Calculated properties

r2SCAN predicts that a phosphorus–boron defect pair (P_Ge–B_Ge) in diamond-cubic germanium (using measured cell parameters, net charge 0) (remark: such values missed their lab check; one k-point can split like atoms by about 0.3 eV) has an initial-state Ge 2p core-level binding-energy shift relative to the perfect crystal, averaged over 3 atoms 2.7 Å from the defect center of 0.00 eV, an initial-state Ge 2p core-level binding-energy shift relative to the perfect crystal, averaged over 3 atoms 3.0 Å from the defect center of 0.44 eV, an initial-state Ge 2p core-level binding-energy shift relative to the perfect crystal, averaged over 6 atoms 4.1 Å from the defect center of -0.05 eV, an initial-state Ge 2p core-level binding-energy shift relative to the perfect crystal, averaged over 2 atoms 4.9 Å from the defect center of -0.02 eV, an initial-state Ge 2p core-level binding-energy shift relative to the perfect crystal, averaged over 3 atoms 5.1 Å from the defect center of 0.12 eV and an initial-state Ge 2p core-level binding-energy shift relative to the perfect crystal, averaged over 2 atoms 5.7 Å from the defect center of -0.10 eV.